First-principles data

With rev-vdW-DF2, we obtain for the reaction Ir(C2H4)2(Cp)* → Ir(cyclo[CCHCHCHCH])(C2H4)2* + H* on Ir(211) precovered with 7.7 O per nm² (1.82 nm² cell) (remark: this method missed its lab check on clean surfaces' barriers; any barrier to entering the layer is left out) an E_TS − E(gas-phase reactant) of -1.13 eV.

Calculations on the decomposition of surface-bound MoO2F2 to surface-bound MoO2F and F on Mo(110) with 10.7 coadsorbed NH per nm² (slab cell with a surface area of 1.12 nm²) with rev-vdW-DF2 (remark: this method missed its lab check on clean surfaces' barriers; the barrier may be too high, as the path starts above the reactants' lowest state; the layer rearranges into a higher form than its reference, and a lower one may exist) yield an E_TS − E(gas-phase reactant) of -1.77 eV and a transition-state destabilization relative to the clean surface, both energies referenced to the gas (positive = less stable) of 1.84 eV.

With r²SCAN+rVV10//rev-vdW-DF2, we obtain for SiHCl3* → SiHCl2* + Cl* on Si-terminated TaSi2(10-12) with 7.9 Cl nm⁻² preadsorbed (slab cell with a surface area of 1.53 nm²) (remark: the same calculation in rev-vdW-DF2 missed its lab check on clean surfaces' barriers; the layer has a lower arrangement that the search missed; the surface itself rearranges; counts from the reactant's rearranged layer; the top may be too high, as its layer is in a higher form than the reactant's; may include a further rebuilding of the surface) an E_TS − E(gas-phase reactant) of 1.93 eV.

With RPBE//rev-vdW-DF2, we obtain for AlH(CH3)2(ad) → Al(CH3)2(ad) + H(ad) on NiAl(110) (Al/Ni-terminated) with dmap precoverage 2.4 nm⁻² (1.64 nm² cell, dmap: 1-dimethylamino-2-propoxide) (remark: the layer has a lower arrangement that the search missed; any barrier to entering the layer is left out; only an estimate, as no saddle converged) an E_TS − E(gas-phase reactant) of -0.43 eV.

With optB88-vdW//rev-vdW-DF2, we obtain for the reaction RhCp(CO)2* → RhCp(CO)* + CO* on Rh(211) precovered with 7.9 NH per nm² (slab cell with a surface area of 1.78 nm²) (remark: the same calculation in rev-vdW-DF2 missed its lab check on clean surfaces' barriers; the barrier may be too high, as the path starts above the reactants' lowest state) an E_TS − E(gas-phase reactant) of -2.07 eV and a transition-state destabilization relative to the clean surface, both energies referenced to the gas (positive = less stable) of 2.40 eV.

With optB88-vdW//rev-vdW-DF2, we obtain for the reaction N2H4* → 2 NH2* on Ru(0001) precovered with 5.9 O per nm² (1.02 nm² cell) (remark: the same calculation in rev-vdW-DF2 missed its lab check on clean surfaces' barriers; any barrier to entering the layer is left out) an E_TS − E(gas-phase reactant) of -1.46 eV.

Calculations on the reaction SiH2Cl2* → SiH2Cl* + Cl* on Ni/Si-terminated NiSi(111) precovered with 1.9 Me-amd per nm² (1.54 nm² cell, Me-amd: N,N'-dimethylacetamidinate) with RPBE//rev-vdW-DF2 (remark: the search may have missed a lower arrangement of the layer; getting through the layer probably has a higher barrier; an earlier saddle may be higher) yield an E_TS − E(gas-phase reactant) of 0.55 eV.

With r²SCAN+rVV10//rev-vdW-DF2, we obtain for SiCl3I(ads) → SiCl3(ads) + I(ads) on C54-TiSi2(131) (Si/Ti termination, a < b < c) (remark: the same calculation in rev-vdW-DF2 missed its lab check; it probably has a faster way to split) an E_TS − E(gas-phase reactant) of -2.03 eV.

Calculations on the reaction Al(CH3CH(CH2)CH3)3* → Al(CH3CH(CH2)CH3)2* + CH3CH(CH2)CH3* on Al-terminated θ-CuAl2(001) precovered with 7.1 Cl per nm² (1.83 nm² cell) with r²SCAN+rVV10//rev-vdW-DF2 (remark: the same calculation in rev-vdW-DF2 missed its lab check on clean surfaces' barriers; the surface itself rearranges; the layer rearranges into a higher form than its reference, and a lower one may exist; any barrier to entering the layer is left out) yield an E_TS − E(gas-phase reactant) of 0.16 eV.

With RPBE//rev-vdW-DF2, we obtain for the decomposition of CoH(PF3)4* to CoH(PF3)3* + PF3* on Cl-covered Co/Si-terminated CoSi(100) at 6.4 Cl/nm² (slab cell with a surface area of 1.56 nm²) an E_TS − E(gas-phase reactant) of 2.16 eV.

With optB88-vdW//rev-vdW-DF2, we obtain for the SiH3Cl* → SiH2Cl* + H* step on Si-terminated CoSi2(111) at a CH2CHCH2 precoverage of 6.3 nm⁻² (slab cell with a surface area of 1.12 nm²) (remark: the same calculation in rev-vdW-DF2 missed its lab check on clean surfaces' barriers; the barrier may be too high, as the path starts above the reactants' lowest state; the surface itself rearranges; the layer rearranges into a higher form than its reference, and a lower one may exist; the search may have missed a lower arrangement of the layer; a lower path may have been missed; DFT didn't follow the whole path) an E_TS − E(gas-phase reactant) of 1.69 eV.

Calculations on the reaction SiH3N(CH3)2* → SiH2N(CH3)2* + H* on Si-terminated MnP-type RhSi(011) (axes b < a < c) precovered with 3.8 PF3 per nm² (slab cell with a surface area of 1.58 nm²) with r²SCAN+rVV10//rev-vdW-DF2 (remark: the same calculation in rev-vdW-DF2 missed its lab check on clean surfaces' barriers; the layer rearranges into a higher form than its reference, and a lower one may exist) yield an E_TS − E(gas-phase reactant) of -1.05 eV and a transition-state destabilization relative to the clean surface, both energies referenced to the gas (positive = less stable) of 0.86 eV.

With rev-vdW-DF2, we obtain for the elementary step Si2Cl6* → 2 SiCl3* on a tetragonal MoSi2(112) slab with Si termination and 9.7 O/nm² preadsorbed (slab cell with a surface area of 1.24 nm²) (remark: this method missed its lab check on clean surfaces' barriers; the surface itself rearranges; counts from the reactant's rearranged layer; the top may be too high, as its layer is in a higher form than the reactant's; the search may have missed a lower arrangement of the layer; may include a further rebuilding of the surface; a lower path may have been missed; only an estimate, as no saddle converged) an E_TS − E(gas-phase reactant) of 1.38 eV.

With rev-vdW-DF2, we obtain for the reaction IrCl(CO)3* → Ir(CO)3* + Cl* on Si-terminated IrSi(011) (axes b < a < c) precovered with 3.8 N(CH3)2 per nm² (slab cell with a surface area of 1.57 nm²) (remark: this method missed its lab check on clean surfaces' barriers; any barrier to entering the layer is left out) an E_TS − E(gas-phase reactant) of -2.25 eV.

Calculations on the reaction Ni(CH2CHCH2)(Cp)* → Ni(cyclo[CCHCHCHCH])(CH2CHCH2)* + H* on Ni-terminated δ-Ni2Si(100) (axes b < a < c) precovered with 22.9 Ni per nm² (slab cell with a surface area of 1.05 nm²) with optB88-vdW//rev-vdW-DF2 (remark: the same calculation in rev-vdW-DF2 missed its lab check on clean surfaces' barriers; the program warned about an electronic state) yield an E_TS − E(gas-phase reactant) of -3.06 eV and a transition-state destabilization relative to the clean surface, both energies referenced to the gas (positive = less stable) of -1.46 eV.

With RPBE//rev-vdW-DF2, we obtain for MoO2Br2* → MoOBr2* + O* on Cl-precovered, Si-terminated Mo3Si(110) (7.4 Cl/nm²) (slab cell with a surface area of 1.35 nm²) (remark: the saddle has no imaginary mode on a rigid slab; the layer rearranges into a higher form than its reference, and a lower one may exist) an E_TS − E(gas-phase reactant) of 2.08 eV.

Calculations on the reaction Sc(Me-amd)3* → Sc(Me-amd)2* + Me-amd* on Al/Sc-terminated Al3Sc(111) precovered with 2.0 Me-amd per nm² (2.03 nm² cell, Me-amd: N,N'-dimethylacetamidinate) with RPBE//rev-vdW-DF2 (remark: the layer rearranges into a higher form than its reference, and a lower one may exist; any barrier to entering the layer is left out) yield an E_TS − E(gas-phase reactant) of 3.64 eV.

With rev-vdW-DF2, we obtain for the reaction AlH3(N(CH3)3)* → AlH2(N(CH3)3)* + H* on Al/Ir-terminated IrAl(110) precovered with 2.9 PF3 per nm² (slab cell with a surface area of 1.02 nm²) (remark: this method missed its lab check on clean surfaces' barriers) an E_TS − E(gas-phase reactant) of -3.10 eV and a transition-state destabilization relative to the clean surface, both energies referenced to the gas (positive = less stable) of 0.40 eV.

Calculations on dissociation of adsorbed Si2H6 into 2 adsorbed SiH3 on the Si-terminated NbSi2(10-12) surface precovered with 9.1 Cl per nm² (slab cell with a surface area of 1.53 nm²) with RPBE//rev-vdW-DF2 (remark: the layer has a lower arrangement that the search missed; the surface itself rearranges; counts from the reactant's rearranged layer; the top may be too high, as its layer is in a higher form than the reactant's; the search may have missed a lower arrangement of the layer; may include a further rebuilding of the surface; getting through the layer probably has a higher barrier; only an estimate, as no saddle converged) yield an E_TS − E(gas-phase reactant) of 2.78 eV.